InGaZnO4 (amorphous), O atom (bonded to 2 Ga and 1 Zn; to 1 In, 2 Ga and 1 Zn without the defect; 2.47 Å from the defect) at an O vacancy (charge +2; the missing O was bonded to 2 Ga and 1 Zn; nearest metals Ga at 2.3 Å, Zn at 2.4 Å, Ga at 2.4 Å, Ga at 3.1 Å and In at 3.5 Å) / r2SCAN (remark: such values missed their lab check; a learned potential made the glass) / ¹⁷O quadrupolar coupling constant C_Q: 4.18 MHz / asymmetry parameter η of the electric field gradient tensor: 0.19